Calculated properties

Calculations on the reaction SiCl4(g) → SiCl3* + Cl* (dissociative adsorption) at two neighbouring top atoms (bare Si and bare Si) on H-covered Si(111) surface, apart from the reacting sites (1.15 nm² cell) with r²SCAN+rVV10 yield a transition-state interatomic distance of the Si–Si bond made in the reaction of 3.07 angstrom, a R(Cl-Si) in the transition-state geometry, new bond of 3.06 angstrom, a R(Si-Cl) in the transition-state geometry, bond broken of 2.09 angstrom and a lower bound on the TS imaginary frequency of 124 cm⁻¹.